compound & space group & theory & ratio of the intersite electron-transfer energy cost to the hopping-induced orbital broadening & U/W (cRPA, frontier d bands) & constrained-RPA on-site interaction U for the frontier d manifold [eV] \\
\hline
Cu3Zn(OH)6Cl2 & P-3m1 & constrained RPA (on PBEsol's bands without spin) & 4.24 & 3.85 & 3.1 \\